DFT results

BaBe2P2 in P-3m1 / PET-OMat-S (machine-learned potential) / lowest optical phonon frequency at Γ (imaginary shown as negative) 102.4 cm^-1
ordered Na0.5Li0.5Se in P-6m2 / HISS (remark: without LO-TO splitting) / highest Γ-point phonon frequency 288 cm^-1